1. intermetallic Pd$_{3}$AgCu$_{2}$ [P4/mmm], neutral Ag-on-Cu antisite defect (AgCu), 24-atom host supercell, chemical potentials taken from the elemental phases: MS-B86bl (remark: doubtful: it includes the strain energy of another functional's geometry) formation enthalpy 0.55 eV
2. intermetallic Pd$_{5}$AuAg$_{2}$ [Pbam], neutral Au-on-Pd antisite defect (AuPd) (site 1 of 3), 32-atom host supercell, chemical potentials taken from the elemental phases: SevenNet-l3i5 (machine-learned potential) formation enthalpy -0.21 eV